Computed values

At the HSE06 level, Mo diffusing interstitially in 3C-SiC [F-43m] (path: the lowest for long-range travel, charge +1) (remark: not checked against measurements) shows a migration energy barrier of 1.99 eV, a volume of migration, defined as +∂E<sub>m</sub>/∂p of 0.3 Å^3, a minimum ∂E<sub>m</sub>/∂ε<sub>biax</sub> over orientations, (001) plane, tensile strain positive of -6 meV/%, a strain derivative of the migration barrier for biaxial strain in the (001) plane (tensile positive), maximum over orientations of -3 meV/%, a lower limit over orientations of the slope of hopping barrier versus tensile strain, uniaxial loading along [110] of -34 meV/% and a max. dE_m/dε over orientations (uniaxial stress ∥ [110], tensile ε > 0) of 30 meV/%. At the HSE06 level, a vacancy of Ti in rutile TiO2 [P42/mnm] (net spin 1 μB at charge -3 and 0 μB at charge -4) (remark: one charge is never the lowest (negative U); an unsure charge correction; depends on the cell's size; from an extrapolated curve; such values missed their lab check) shows a Franck–Condon energy E<sub>FC</sub> in final charge state -3, from the ground-state geometry of initial charge state -4 of 1.37 eV and a Huang–Rhys factor in charge state -3, starting from the geometry of charge state -4 of 39. At the optB88-vdW//rev-vdW-DF2 level, CH3 adsorbed on Al-terminated RuAl(100) precovered with 2.5 (EtCp) per nm² (1.61 nm² cell) (remark: the same calculation in rev-vdW-DF2 missed its lab check on clean surfaces; the layer rearranges into a higher form than its reference, and a lower one may exist; the search may have missed a lower arrangement of the layer; the clean surface's cell may differ in width) shows a ΔΔE_ads vs. clean surface (positive = weaker binding) of 0.31 eV. At the rev-vdW-DF2 level, the elementary step SiH<sub>3</sub>N(CH<sub>3</sub>)<sub>2</sub>* → SiH<sub>2</sub>N(CH<sub>3</sub>)<sub>2</sub>* + H* on CoSi(100) (Co/Si termination, CH<sub>2</sub>CHCH<sub>2</sub> precoverage 3.4 nm⁻²) (1.17 nm² surface supercell) (remark: the barrier may be too high, as the path starts above the reactants' lowest state; the layer rearranges into a higher form than its reference, and a lower one may exist) shows a d(Si–H) at the transition state for the bond being cleaved of 2.25 Å, an imaginary frequency of the transition state (magnitude, rigid slab) of 404 cm^-1, a total net Bader charge of the adsorbed species in the TS geometry of -0.12 e and a ZPE(TS) − ZPE(reactant state) of -0.01 eV. At the rev-vdW-DF2 level, the loss of one F atom from adsorbed RuOF<sub>4</sub> to the Ru(0001) surface, leaving RuOF<sub>3</sub>* and F*, at a zinc precoverage of 15.7 atoms per nm² (1.02 nm² surface supercell) (remark: the barrier may be far too high, as the path may not begin at the reactant's lowest pose) shows a d(Ru–F) at the transition state for the bond being cleaved of 2.10 Å, an imaginary frequency of the transition state (magnitude, rigid slab) of 348 cm^-1, a total net Bader charge of the adsorbed species in the TS geometry of -2.23 e and a ZPE(TS) − ZPE(reactant state) of -0.04 eV. At the r²SCAN level, a Ga atom (bonded to 4 O; 2.94 Å from the defect) at interstitial H (charge -1; as a hydroxyl; nearest metals Ga at 2.5 Å, In at 2.5 Å, In at 2.9 Å, In at 2.9 Å and Ga at 2.9 Å) in amorphous In-Ga mixed oxide with a molar In-to-Ga ratio of 2:1 (remark: not checked against measurements; a learned potential made the glass; metals trap two of the electrons, and in HSE06 such forms are almost never as stable as charge +1; includes a lasting rearrangement of the glass; without the cell's charged background, about 0.2 eV higher per unit of positive charge; with the core hole its sign may differ) shows an initial-state ΔBE(Ga 1s) vs. the Ga mean in the defect-free film of 0.08 eV and an initial-state Ga 1s core-level shift (CLS) from the same atom's binding energy in the pristine structure of 0.17 eV. According to HSE06-D3(BJ)//r²SCAN+rVV10 with a ωB97M-V cluster correction, the reaction N-SiH2(SiH3)* + NH3 → N-SiH2(NH2)* + SiH4 (co-reactant's ligand exchange; following N-H* + Si3H8 → N-SiH2(SiH3)* + SiH4; the grafted Si is bonded to one NH of the surface) on (0001)-oriented beta-Si<sub>3</sub>N<sub>4</sub> with surface concentrations of 6.0 NH<sub>2</sub>/nm2 and 6.0 NH/nm2 (1.50 nm² surface cell) (remark: not checked against measurements) has an energy of adsorption of the unreacted species (exothermic taken as negative) of -0.36 eV, an overall reaction energy ΔE (isolated reactants → isolated products) of -0.61 eV, an energy of reaction with all products still adsorbed, relative to the isolated reactants of -0.87 eV and an energy cost of releasing the product molecule from the surface into the gas phase of 0.25 eV. According to TASK, Si on Ga's site with added H near the interface of Al2O3 on cation-terminated In0.5Ga0.5As(001) (In<sub>0.5</sub>Ga<sub>0.5</sub>As side, 3.7 Å from interface 1, i.e. the upper (001) face of In<sub>0.5</sub>Ga<sub>0.5</sub>As with cation termination meeting Al<sub>2</sub>O<sub>3</sub>) (remark: one site in one model; one charge is only metastable; the same calculation in HSE06 missed its lab check) has a defect transition level (+1/0) above E<sub>V</sub> of In<sub>0.5</sub>Ga<sub>0.5</sub>As of -0.36 eV. According to PBE0-D3(BJ)/SMD//B3LYP-D4, the aqueous cleavage of the Si-H bond of SiH(GeH3)2-H (a cluster model of SiGe) by water (helped by NH3) (3 further explicit waters, etchant at 1 mol/L, an alternative to the lowest path found, associative path) (remark: this method missed its lab check) has an effective activation Gibbs energy at 25 °C (maximum rise above the lowest preceding minimum, reactants included) of 93.4 kJ mol⁻¹. According to PBEsol ΔSCF on r²SCAN geometries, F on O's site next to Li on Mg's site in MgO [Fm-3m] (charge 0, atom: O with 1 Li at 2.00 Å and 5 Mg at 2.04 to 2.08 Å, 2.0 Å from the defect) (remark: such values missed their lab check) has an O 1s binding energy shift with respect to the pristine bulk of -0.31 eV. According to ωB97X-D3(BJ), gaseous SeCl(OtBu) (name: (tert-butoxo)chloroselenium) has a distance between the selenium and chlorine atoms of 2.166 Å, a distance between the selenium and oxygen atoms of 1.756 Å and a θ_Cl-Se-O of 101 degrees. According to one-shot HSE06 on r²SCAN+rVV10 orbitals and geometries, a Pca2_1 HfO<sub>2</sub> (101) slab in vacuum (8 cation layers) (polar axis: c, biaxial strain: +1.5%, adsorbates per 37 Å² cell: 1 OH⁻ (positive face) + 1 H⁺ (negative face)) (remark: not checked against measurements; the bare film is only metastable) has a reaction energy relative to the bare film per pair of charges added to the surfaces, with uptake of H<sub>2</sub>O (negative if favorable) of -2.736 eV. At the ωB97M-V//ωB97X-D3(BJ) level, gaseous Ir(NH2)2F4 (remark: the doublet is spin-contaminated, so the true gap may be twice this; strong spin-orbit coupling is left out) shows a doublet energy relative to the quartet state of 33.3 kJ mol⁻¹. At the ωB97M-V/SMD//B3LYP-D4 level, the aqueous cleavage of the Si-C bond of the corner unit SiH-CH<sub>2</sub> of the Si<sub>4</sub>(CH<sub>2</sub>)<sub>6</sub> cage, H-terminated at its other corners (cluster model of SiC), by OH⁻ (extra explicit H2O: 3, etchant: 1 mol/L, pathway: direct, no adduct) (remark: this method missed its lab check) shows a ΔE‡_elec(gas) contribution to ΔG‡ (25 °C) of 14.5 kJ mol⁻¹, a ΔΔG‡_solv (continuum model, 25 °C) of 64.8 kJ mol⁻¹, a zero-point component ΔE<sub>ZPE</sub> of the Gibbs activation energy at 25 °C of 4.1 kJ mol⁻¹, a ΔH<sub>therm</sub> contribution to ΔG‡(25 °C) of 4.8 kJ mol⁻¹ and an entropic contribution (−TΔS‡) to the Gibbs free energy of activation at 25 °C of 43.0 kJ mol⁻¹. At the PBEsol on rescaled r²SCAN geometries level, a free-standing 1.07 nm thick (11-20) film of hexagonal Al<sub>3</sub>Ir [P6<sub>3</sub>/mmc] (thickness of 5 atomic planes) (remark: not checked against measurements) shows an excess energy with respect to bulk at 0 K of 0.252 eV/atom and an excess energy normalized by the nominal surface area at 0 K of 1.41 J/m². According to r²SCAN, Si substituted at Ni sites of the NiAl(110)/wurtzite AlN(000-1) coincidence interface, N-terminated on the AlN side (substitutional at the most loosely packed Ni site, 0.93 nm² per solute, 8:11 supercell matching, rotation 12.4°, in-plane strain in AlN of 3.7% and -2.7%) (remark: not checked against measurements; an idealized interface, with no sites tried inside the AlN) has an E<sub>seg</sub> relative to a substitutional site in bulk NiAl (negative if bound) of -1.63 eV. According to LAK ΔSCF on r²SCAN geometries, an O atom (neighbours Ga at 1.87 Å (which has 3 O), Zn at 2.08 Å (4 O), In at 2.17 Å (5 O), Ga at 2.29 Å (5 O); 2.87 Å from the defect) at an O vacancy holding two H (charge 0; as two H on metals; the missing O was bonded to 3 Ga; nearest metals Ga at 2.1 Å, Ga at 2.3 Å, Ga at 2.9 Å, Zn at 3.0 Å and Ga at 3.2 Å) in amorphous phase of In-Ga-Zn-O with 1:4:1 cation stoichiometry (remark: not checked against measurements; a learned potential made the glass; includes a lasting rearrangement of the glass) has a ΔBE(O 1s) relative to the O mean in the defect-free film of -0.12 eV. At the PBE0-D3(BJ)//ωB97X-D3(BJ) level, the gas-phase DEA pathway from SeCl(NiPr<sub>2</sub>) to the fragment anion NiPr<sub>2</sub>⁻ and its neutral counterpart SeCl (remark: not checked against measurements) shows a thermodynamic threshold energy at 0 K of 1.65 eV. At the PBE0-D3(BJ) on r²SCAN+rVV10 geometries level, the reaction Si-C + CH3OH → Si-OCH3 + H-C of one molecule with one Si-C bond in amorphous SiBCN with 8% H (modelled as Si28B24N54C8H10) (at one 1.81 Å bond picked as typical, with the attacked Si bonded to 2 N and 2 C, and the leaving C to 2 B and 2 Si at angles of 81°, 104° and 132° to the bond) (remark: the same calculation in r2SCAN+rVV10 missed its lab check on reaction energies; the glass is a bond-switching model; other bonds change too; this glass's gap and easiest reactions may be those of defects; the attacked bond doesn't fully break) shows a Δ<sub>r</sub>E relative to the infinitely separated molecule and glass, negative if exoergic of 1.90 eV. At the G0W0@ωB97X-D3(BJ)//ωB97X-D3(BJ) level, gaseous tBu-dad (name: 1,4-di-tert-butyl-1,4-diazabutadiene) shows an ionization energy of occupied level 13, counted from the highest, degenerate levels grouped of 15.6 eV, an ionization energy of occupied level 14, counted from the highest, degenerate levels grouped of 16.3 eV, an ionization energy of occupied level 15, counted from the highest, degenerate levels grouped of 17.7 eV, an ionization energy of occupied level 16, counted from the highest, degenerate levels grouped of 18.2 eV and an ionization energy of occupied level 17, counted from the highest, degenerate levels grouped of 19.3 eV. According to rev-vdW-DF2, the reaction Rh(acac)(cod)* → Rh(acac)* + cod* on Rh(211) precovered with 11.2 B per nm² (1.78 nm² cell, acac: acetylacetonate, cod: 1,5-cyclooctadiene) (remark: the barrier may be far too high, as the path may not begin at the reactant's lowest pose; DFT didn't follow the whole path) has a d(Rh–C) at the transition state for the bond being cleaved of 2.29 Å, an imaginary frequency of the transition state (magnitude, rigid slab) of 154 cm^-1, a total net Bader charge of the adsorbed species in the TS geometry of -0.64 e and a ZPE(TS) − ZPE(reactant state) of -0.09 eV. At the r²SCAN level, Ge-site Mo in rutile GeO<sub>2</sub> [P4<sub>2</sub>/mnm] (M<sub>tot</sub> = 2 μ_B at q = 0, M<sub>tot</sub> = 3 μ_B at q = -1) (remark: one charge would lose its carrier to a band; this method missed its lab check) shows a trap level E<sub>t</sub> − E<sub>v</sub> (0/1-) of 2.95 eV and a trap depth E<sub>c</sub> − E<sub>t</sub> (0/1-) of -0.44 eV. At the scalar-relativistic PBE0 level, the Os + Tl system (two neutral atoms in free space) (head-on impact, CM-frame energies, lowest electronic state obtained) (remark: not checked against measurements; lacks spin-orbit coupling, which matters here) shows a minimum internuclear distance at a collision energy of 1 eV of 2.098 Å, a minimum internuclear distance at a collision energy of 3 eV of 1.998 Å, a minimum internuclear distance at a collision energy of 10 eV of 1.810 Å, a minimum internuclear distance at a collision energy of 30 eV of 1.573 Å and a minimum internuclear distance at a collision energy of 100 eV of 1.288 Å. At the LC-ωPBE-D3(BJ)/SMD//B3LYP-D4 level, the aqueous cleavage of the Si-N bond of Si(NH2)(OH)2-NHSiH3 (a cluster model of silicon nitride) by HF with H3O⁺ (3 further explicit waters, etchant at 1 mol/L, its parts already together, associative path) (remark: this method missed its lab check; the change with temperature is unreliable; probably overstates the barrier, as another protonated group would leave first; rough, as its top isn't a saddle; ωB97M-V's Si-N barriers are far below those from measured etch rates) shows a decadic logarithm of the Eyring–Polanyi rate per bond in s⁻¹ at 80 °C with the pre-formed etchant complex at 1 mol dm⁻³ of 8.3. According to r²SCAN+rVV10, the band of the Ga-O stretch of OH bonded to Ga (mixed with the bend of OH bonded to two Zn; the lower in wavenumber of 2 such; 2 modes per cell) at the reacting site before the step O-H* + WF6 → O-WF5* + HF on amorphous InGaZnO<sub>4</sub> with 6.9 OH/nm² (1.2 nm² supercell) (remark: such values missed their lab check in r2SCAN+rVV10; one small patch, and a learned potential made the glass) has an intensity-weighted band centre (harmonic) of 618 cm^-1 and a harmonic wavenumber ν̃ of the deuterated analogue (D instead of H) of 523 cm^-1. At the CCSD(T)//ωB97X-D3(BJ) level, gaseous GeMe3(NMe2) (name: (dimethylamino)trimethylgermane) (remark: not checked against measurements) shows a vertical ionization energy of 7.93 eV and an IE_ad of 7.34 eV. According to r²SCAN with semicore states, an O atom (bonded to 4 In at 2.11 to 2.17 Å) in amorphous phase of In-Ga-Zn-O with 10:1:1 cation stoichiometry (defect-free, melt-quenched sample 7) (remark: such values missed their lab check; a learned potential made the glass) has a ¹⁷O NMR quadrupolar coupling parameter C_Q of -1.19 MHz. According to PBEsol on r²SCAN geometries, vacancy-mediated migration of Ca in cubic Ni<sub>3</sub>Si [Pm-3m] (Ni-site substitutional–vacancy pair, vacancy also on the Ni site) (remark: not checked against measurements; the host rearranges differently round the pair and the lone vacancy; in the lowest pair an atom of Si has filled the Ni vacancy and left its own site empty) has an impurity–vacancy binding energy (positive if attractive) of 1.35 eV. At the PBEsol level, ZrO<sub>2</sub>, polar orthorhombic phase (Pca21) ((011) film, +1% biaxial strain, homogeneous switching with exchange of the polar and spacer layers) (remark: not checked against measurements) shows a ferroelectric switching energy barrier of 44.9 meV per formula unit and a spontaneous polarization P<sub>s</sub> (half the switched charge along c) of 52.0 μC cm⁻². According to PBEsol, a 2-atom Ru cluster on TiN(111), with a full layer of NH in the places of the next N (lowest form found, unreacted with the surface) (remark: the same calculation in r2SCAN+rVV10 missed its lab check; the intact adatom is only metastable; rests on an intact structure that is metastable against reacting with the surface; an idealized termination) has a per-atom dissociation energy of the supported cluster into isolated adatoms of -0.56 eV and an energy cost of splitting off one atom as an isolated adatom of -1.11 eV. At the RPBE//r²SCAN+rVV10 level, the reaction C2H4(g) → C2H4* (addition to dangling bonds; one C atom bonds to each site) at the two atoms of one dimer (bare Ge and bare Ge) on otherwise Cl-terminated Ge(001)-(2×1) (surface cell area 2.56 nm²) (remark: r2SCAN+rVV10 missed its lab check on barriers) shows an activation barrier relative to the adsorbed state of 0.23 eV, a transition-state energy relative to the separated reactants of -0.09 eV and a reverse barrier height E<sub>b</sub>,rev of 0.71 eV. According to LAK on r²SCAN geometries, an O atom (bonded to 4 In; 2.95 Å from the defect) at an O vacancy with one H 3.1 Å away (charge -1; as H on metal; the missing O was bonded to 3 In; the metals nearest to the vacant site are In at 1.5 Å, In at 2.1 Å, In at 2.4 Å, Zn at 2.4 Å and In at 3.6 Å) in amorphous In-Zn oxide (In:Zn = 2:1) (remark: such values missed their lab check; a learned potential made the glass; it may ionize in a larger cell; metals trap two of the electrons, and in HSE06 such forms are almost never as stable as charge +1; includes a lasting rearrangement of the glass) has a ¹⁷O NMR quadrupolar coupling parameter C_Q of -1.97 MHz.